First-principles data

ML antimonene supported on Al(110); r2SCAN+rVV10 with HSE06 band edges (remark: this method failed a lab check: a barrier's change between two contacts, against spectra); ΦBn: 0.724 eV; ΦBp: 0.745 eV
Bi/SiGe(001) contact; r2SCAN with HSE06 band edges; ΦBn: 0.57 eV; ΦBp: 0.46 eV